First-principles data

| Compound | Theory | Remark | Result |
|---|---|---|---|
| the reaction CH3NC* → CH2NC* + H* on Ru(0001) | harmonic transition-state theory on r2SCAN+rVV10//rev-vdW-DF2 | the same calculation in rev-vdW-DF2 missed its lab check on barriers | log10 of the forward rate constant in s⁻¹ (200 °C) 6.1; log10 of the forward rate constant in s⁻¹ (300 °C) 7.2; log10 of the forward rate constant in s⁻¹ (400 °C) 8.0; log10 of the backward rate constant in s⁻¹ (300 °C, per site at unit coverages) 6.5 |
| elementary step MoOCl₄* + * → MoOCl₃* + Cl* on Mo(321) | harmonic transition-state theory on r2SCAN+rVV10//rev-vdW-DF2 | the same calculation in rev-vdW-DF2 missed its lab check on barriers; it probably has a faster way to split; further bonds break past the saddle | log10 of the forward rate constant in s⁻¹ (200 °C) 12.2; log10 of the forward rate constant in s⁻¹ (300 °C) 12.3; log10 of the forward rate constant in s⁻¹ (400 °C) 12.4; log10 of the backward rate constant in s⁻¹ (300 °C, per site at unit coverages) -3.6; log10 of the reaction probability per collision from the gas (300 °C) 0.0 |